Computed values

Meep, on r²SCAN+rVV10 run on Cu (Fm-3m) finished: wire-grid polarizer extinction ratio at 193 nm = 10.3 dB, wire-grid polarizer transmittance at 193 nm = 24 %
Meep, on r²SCAN with the gap of HSE06 run on KSi₆O₂N₇ (Cm) finished: wire-grid polarizer extinction ratio at 193 nm = 2.0 dB, wire-grid polarizer transmittance at 193 nm = 86 %